Simulation summary

## H interstitial in amorphous InGaZnO4 (cooling rate 270 K/ps), 168-atom sample no. 2
HSE06 hybrid DFT results
remark: a learned potential made the glass; not checked against measurements; the RPA puts such levels lower in energy
position of the (+1/-1) defect level below the bottom of the conduction band (energetically most favourable site for each charge, hydride centres only at -1): -0.84 eV
(+1/-1) charge transition level below the conduction band minimum, between the most stable site of each charge state: -0.47 eV

## vacancy–impurity complex C_B–V_N in 2D h-BN (free-standing monolayer)
r²SCAN+rVV10 with spin–orbit coupling results
remark: the conduction band edge is a weakly bound state; an unsure charge correction; such values missed their lab check
E_c − ε(-/2-): -0.42 eV

## amorphous indium gallium zinc oxide (In:Ga:Zn = 2:1:3 in atomic ratio) with interstitial oxygen, at a site where it rests at charge 0 as a peroxide ion, with O bonded to Ga at 1.91 Å, In at 2.38 Å, and O bonded to Zn at 2.01 Å, Zn at 2.02 Å, Zn at 2.15 Å
r2SCAN meta-GGA results
remark: a learned potential made the glass; not checked against measurements, and a related check on crystals missed; a single hole may be bound too weakly; one site in one model; includes a lasting rearrangement of the glass
E_c − ε(0/-): 0.54 eV
E_c − ε(-/2-): 0.73 eV
ε(0/-) − E_v: 0.46 eV
ε(-/2-) − E_v: 0.28 eV

## Cl-doped amorphous In-Ga-O (one Cl_O, In:Ga = 1:1), at an O site originally bonded to Ga at 1.85 Å, Ga at 1.88 Å, Ga at 2.04 Å
DD-PBE0 results
remark: a learned potential made the glass; not checked against measurements; one site in one model; the ion has left its site, so it's more like an interstitial near a neutral vacancy; includes a lasting rearrangement of the glass
E_c − ε(+/-): -0.51 eV

## interstitial H in amorphous In-Ga-Zn oxide (In:Ga:Zn = 2:1:2), 161-atom sample no. 5
HSE06 hybrid DFT results
remark: a learned potential made the glass; not checked against measurements; the RPA puts such levels lower in energy; the trap may ionise in a larger cell
(+1/-1) charge transition level below the conduction band minimum, between the most stable site of each charge state: -0.87 eV

## nitrogen-on-oxygen substitutional defect in amorphous indium-gallium-zinc oxide (In:Ga:Zn molar ratio of 1:4:1), at an O site originally bonded to Ga at 1.85 Å, Ga at 1.91 Å, Ga at 2.01 Å
HISS results
remark: a learned potential made the glass; not checked against measurements, and a related check on crystals missed; one site in one model
E_c − ε(+/-): 0.95 eV
ε(+/-) − E_v: 2.68 eV

## nitrogen-on-oxygen substitutional defect in amorphous indium-gallium-zinc oxide (In:Ga:Zn molar ratio of 4:2:3), at an O site originally bonded to Ga at 1.85 Å, Zn at 1.87 Å, In at 2.14 Å
HSE06 (relaxed in HSE06) results
remark: a learned potential made the glass; not checked against measurements, and a related check on crystals missed; the RPA puts such levels lower in energy; one site in one model
E_c − ε(+/-): 0.72 eV

## Cl on O's site in amorphous In-Ga oxide (In:Ga = 2:1), at an O site originally bonded to Ga at 1.87 Å, Ga at 1.89 Å, In at 2.41 Å, In at 2.47 Å
HISS results
remark: a learned potential made the glass; not checked against measurements; one site in one model
E_c − ε(+/-): -0.40 eV